First-principles data

rhodium tetrafluoride (Cmmm) by HSE06 → calculated least direct gap 2.07 eV